Simulation summary

RPBE gives O diffusion in the Ir bulk (remark: the same calculation in r2SCAN missed its lab check) a migration barrier of the interstitial O of 2.21 eV. PBEsol gives O diffusing along a symmetric Σ5 (210)[001] tilt boundary in BCC niobium (remark: the same calculation in r2SCAN missed its lab check) a migration barrier of the interstitial O (along [001]) of 1.07 eV and a migration barrier of the interstitial O (along [1-20]) of 1.58 eV. PBEsol predicts that O diffusion along the Σ27 (115)[1-10] symmetric tilt grain boundary in fcc Cu (remark: the same calculation in r2SCAN missed its lab check) has a migration barrier of the interstitial O (along [1-10]) of 0.37 eV and a migration barrier of the interstitial O (along [55-2]) of 1.31 eV. r2SCAN predicts that O diffusion along the Σ11 (332)[1-10] symmetric tilt grain boundary in bcc Mo (remark: this method missed its lab check) has a migration barrier of the interstitial O (along [1-10]) of 1.91 eV and a migration barrier of the interstitial O (along [11-3]) of 1.29 eV. RPBE predicts that O diffusion along the (21-31) twin boundary in hcp Ru (remark: the same calculation in r2SCAN missed its lab check) has a migration barrier of the interstitial O (along [-12-1-3]) of 0.56 eV and a migration barrier of the interstitial O (in the plane, perpendicular to [-12-1-3]) of 1.59 eV. r2SCAN predicts that O diffusion along the Σ5 (310)[001] symmetric tilt grain boundary in fcc Ag (remark: this method missed its lab check) has a migration barrier of the interstitial O (along [001]) of 0.32 eV and a migration barrier of the interstitial O (along [1-30]) of 0.65 eV.